| Formula | Symmetry | Method | Result |
|---|---|---|---|
| As1 Au1 Te2 Y4 | P2/m | r²SCAN+rVV10 | D(E$_{F}$) with spin-orbit interaction 0.57 per eV per atom |
| B1 Ir4 Mg2 Sc2 | I4/mmm | r2SCAN | D(E$_{F}$) with spin-orbit interaction 0.24 per eV per atom; cohesive energy with SOC 5.52 eV/atom |
| ScTaPt2 | Amm2 | r2SCAN | D(E$_{F}$) with spin-orbit interaction 0.65 per eV per atom; cohesive energy with SOC 6.39 eV/atom |
| Co1 Ir3 Rh12 | P4/mmm | r2SCAN | D(E$_{F}$) with spin-orbit interaction 1.07 per eV per atom; cohesive energy with SOC 5.44 eV/atom |
| Al5 Cr2 Hf1 | I4/mmm | r2SCAN | D(E$_{F}$) with spin-orbit interaction 0.41 per eV per atom; cohesive energy with SOC 4.15 eV/atom |
| Fe1 Hf2 Pd1 | P4/mmm | r2SCAN | D(E$_{F}$) with spin-orbit interaction 0.76 per eV per atom |
| Hf1 La2 P4 Zr1 | P2/m | r2SCAN | D(E$_{F}$) with spin-orbit interaction 0.38 per eV per atom; cohesive energy with SOC 5.74 eV/atom |
| HfTi2GaC | P4/mmm | r2SCAN | D(E$_{F}$) with spin-orbit interaction 0.53 per eV per atom |
| Bi1 Ca1 Pd1 | Pnma | r2SCAN | D(E$_{F}$) with spin-orbit interaction 0.49 per eV per atom |
| Nb1 Pt1 Zr2 | Ama2 | r2SCAN | D(E$_{F}$) with spin-orbit interaction 0.75 per eV per atom; cohesive energy with SOC 6.23 eV/atom |
| YRh4Bi | F-43m | r2SCAN | D(E$_{F}$) with spin-orbit interaction 0.56 per eV per atom |
| In5 Ir2 Y4 | P2/m | r2SCAN | D(E$_{F}$) with spin-orbit interaction 0.61 per eV per atom |
| Cu1 Pd2 Pt3 | C2/c | r2SCAN | D(E$_{F}$) with spin-orbit interaction 1.23 per eV per atom |
| N3 Np2 | Ia$\bar{3}$ | r2SCAN | D(E$_{F}$) with spin-orbit interaction 0.38 per eV per atom |
| Al1 Hf2 Mn3 | P6$_{3}$/mmc | r2SCAN | D(E$_{F}$) with spin-orbit interaction 0.65 per eV per atom; cohesive energy with SOC 4.51 eV/atom |
| C3 Ta1 Ti2 | Pnma | r2SCAN | D(E$_{F}$) with spin-orbit interaction 0.25 per eV per atom; cohesive energy with SOC 7.56 eV/atom |